According to transition-state theory on optB88-vdW//r²SCAN+rVV10, the reaction AlH3(NMe3) → AlH3* + NMe3* (AlH3(NMe3) = trihydrido(trimethylamine)aluminium) on bare TiN(100) (1.16 nm² cell, gas at 10 Pa) (remark: r2SCAN+rVV10 missed its lab check on sticking probabilities; a lower path may exist; its electronic state is in doubt; the saddle may be that of another motion) has an Arrhenius activation energy for reaction from the adsorbed state (250 °C) of 0.48 eV, a log10[k(250 °C)/s⁻¹] for the adsorbed precursor state reacting of 9.3, a log10 of the reverse rate constant in s⁻¹ at 250 °C of 7.0 and a log10 of the forward rate per site in s⁻¹ at 250 °C, ignoring the reverse reaction of 4.4.

According to transition-state theory on r²SCAN+rVV10, the reaction [C4H9S]* + Si(NCO)4 → NCO* + [C4H9S]Si(NCO)3 at a full inhibitor layer of butanethiol (bound by BuSH → C4H9S* + ½ H2; 6.1 per nm²), less one molecule per cell, on bare Cu(111) surface (A = 1.48 nm², P = 10 Pa) (remark: not checked against measurements; with estimated vibrations) has an Arrhenius activation energy for reaction from the adsorbed state (250 °C) of 2.03 eV, a log10 of the prefactor of the reaction from the adsorbed state in s⁻¹ at 250 °C of 11.8, a log10[k(250 °C)/s⁻¹] for the adsorbed precursor state reacting of -7.8, a log10 of the reverse rate constant in s⁻¹ at 250 °C of 1.2, an Arrhenius activation energy for desorption of the gaseous product at 250 °C of 0.80 eV and a log10 of the frequency factor for desorption of the gaseous product in s⁻¹ at 250 °C of 20.0.